Simulation summary

Calculations on SrBa2Te3 (P-3m1) with LDA (VWN) yield a calculated VBM–CBM gap of 1.51 eV.